crystal	case	method	remark	result
bare W(110)	reaction [C6H13F3NSi]* + Hf(NMe2)4 → NMe2* + [C6H13F3NSi]Hf(NMe2)3* (Hf(NMe2)4 = tetrakis(dimethylamido)hafnium) at a full inhibitor layer of (dimethylamino)dimethyl(3,3,3-trifluoropropyl)silane (bound by SiMe2(C2H4CF3)(NMe2) → SiC6H13NF3* + CH3*; 1.3 per nm²), 1.48 nm² cell	r²SCAN+rVV10	an unconfirmed saddle; the reference layer relaxed to a lower form	Bader charge of the reacting W atom at the transition state 0.30 e; Bader charge of the reacting Hf atom at the transition state 2.41 e
clean (100) surface of TiN	reaction [C3H7O]* + Ru(tmm)(CO)3 → [C3H7O]Ru(tmm)(CO)2* + CO (Ru(tmm)(CO)3 = tricarbonyl(trimethylenemethane)ruthenium) at a full inhibitor layer of isopropanol (bound by iPrOH → C3H7O* + ½ H2; 5.0 per nm²), 1.78 nm² cell, gas at 10 Pa	transition-state theory on r²SCAN+rVV10	not checked against measurements; from a constrained structure, not a true saddle; the final products' energy is unknown; with estimated vibrations	log10 of net reaction events per site per second at 150 °C, disregarding competing reactions -69.9; log10 of net reaction events per site per second at 250 °C, disregarding competing reactions -57.0; log10 of net reaction events per site per second at 350 °C, disregarding competing reactions -48.2
clean copper (111) surface	reaction [C8H17S]* + Ru(tmm)(CO)3 → [C8H17S]Ru(tmm)(CO)2* + CO (Ru(tmm)(CO)3 = tricarbonyl(trimethylenemethane)ruthenium) at a full inhibitor layer of 1-octanethiol (bound by OctSH → C8H17S* + ½ H2; 6.1 per nm²), less one molecule per cell,, 1.48 nm² cell, gas at 10 Pa	transition-state theory on r²SCAN+rVV10	not checked against measurements; a structure isn't fully relaxed; from a constrained structure, not a true saddle; other bonds change too; the final products' energy is unknown; with estimated vibrations	log10 of net reaction events per site per second at 150 °C, disregarding competing reactions -33.1; log10 of net reaction events per site per second at 250 °C, disregarding competing reactions -27.0; log10 of net reaction events per site per second at 350 °C, disregarding competing reactions -22.8
hydroxylated (0001) face of hexagonal wurtzite ZnO with OH in bridging positions at 5.6 groups per nm²	reaction O-H* + Ru(EtCp)2 → O-Ru(EtCp)* + EtCpH (Ru(EtCp)2 = bis(ethylcyclopentadienyl)ruthenium), 1.08 nm² cell, gas at 10 Pa	transition-state theory on optB88-vdW//r²SCAN+rVV10	r2SCAN+rVV10 missed its lab check on sticking probabilities; a higher saddle may lie on the way; the polar slab has an unscreened field	log10 of net reaction events per site per second at 150 °C, disregarding competing reactions -9.3; log10 of net reaction events per site per second at 250 °C, disregarding competing reactions -6.8; log10 of net reaction events per site per second at 350 °C, disregarding competing reactions -5.7; log10 of net reaction events per site per second at 450 °C, disregarding competing reactions -5.0
a-MoO3 surface (4.1 OH nm⁻²) representing the native oxide of molybdenum	reaction Ru(EtCp)2 → C14H17Ru* + H* (by C-H scission; Ru(EtCp)2 = bis(ethylcyclopentadienyl)ruthenium) at a full inhibitor layer of ethanol (bound by EtOH + OH* → C2H5O* + H2O; 3.4 per nm²), less one molecule per cell,, 1.46 nm² cell	rev-vdW-DF2//r²SCAN+rVV10	not checked against measurements; from a constrained structure, not a true saddle; its electronic state is in doubt; one patch of a glass that a learned potential made; the adsorbed precursor is ionized, so this holds only at about one per cell	activation barrier from the adsorbed state 1.24 eV
β-Si3N4(0001) surface terminated with 6.0 Si-H and 6.0 NH groups per nm²	reaction Si-H* + MoCl5 → Si-MoCl4* + HCl, 1.50 nm² cell	rev-vdW-DF2//r²SCAN+rVV10	r2SCAN+rVV10 missed its lab check on barriers; an approximate top, which may be no true saddle; includes a rearrangement of the surface; the adsorbed molecule has a nearly broken bond	activation barrier from the adsorbed state 1.02 eV
amorphous HfO2 with 6.7 OH per nm², carrying the product of O-H* + MoO2Br2 → O-MoO2Br* + HBr	reaction MoO2Br* + H2 → MoHO2* + HBr, 1.19 nm² cell	r²SCAN+rVV10	not checked against measurements; one patch of a glass that a learned potential made	activation barrier from the adsorbed state 1.21 eV; transition-state level, with the zero of energy at the separated reactants 1.08 eV; reaction energy with the products still adsorbed, referenced to the separated reactants 1.02 eV; net reaction energy with reactants and products at infinite separation 1.48 eV; energy cost of desorbing the volatile by-product 0.46 eV
methylated a-SiO2 slab modeling SiOCH, bearing 2.8 Si-CH3 groups and 1.4 OH groups per nm²	N2H4 adsorbed on a full inhibitor layer of acetic acid (bound by AcOH + OH* → C2H3O2* + H2O; 0.7 per nm²), 1.45 nm² cell	optB88-vdW//r²SCAN+rVV10	r2SCAN+rVV10 missed its lab check on layers' densities and losses; one patch of a glass that a learned potential made; the slab may have a lower form	molecular adsorption energy (negative if bound) -0.60 eV